According to r2SCAN with semicore states, an In atom (bonded to 6 O at 2.02 to 2.45 Å) in amorphous InGaZnO4 (cooled at 270 K/ps) (defect-free, quenched sample 3) (remark: such values missed their lab check, which had only other elements; a learned potential made the glass) has a quadrupole coupling constant C_Q of ¹¹⁵In of 376 MHz. At the DFT (r2SCAN) level, an In atom (bonded to 6 O; 2.70 Å from the defect) at interstitial H (charge -1; as a hydroxyl; nearest metals In at 2.6 Å, In at 2.7 Å, In at 2.7 Å, Zn at 2.8 Å and Ga at 2.9 Å) in amorphous phase of In-Ga-Zn-O with 5:1:6 cation stoichiometry (remark: such values missed their lab check, which had only other elements; a learned potential made the glass; metals trap two of the electrons, and in HSE06 such forms are almost never as stable as charge +1; includes a lasting rearrangement of the glass) shows a quadrupole coupling constant C_Q of ¹¹⁵In of 157 MHz and an EFG asymmetry parameter η of 0.77. At the LAK on r2SCAN geometries level, an In atom (bonded to 6 O; 2.61 Å from the defect) at an O vacancy holding two H (charge +2; as one H on metal and a hydroxyl; the missing O was bonded to 1 In, 1 Ga and 2 Zn; nearest metals Zn at 1.7 Å, Ga at 2.0 Å, Zn at 2.1 Å, In at 3.0 Å and Ga at 3.4 Å) in amorphous phase of In-Ga-Zn-O with 3:1:2 cation stoichiometry (remark: such values missed their lab check, which had only other elements; a learned potential made the glass; includes a lasting rearrangement of the glass) shows a quadrupole coupling constant C_Q of ¹¹⁵In of 289 MHz.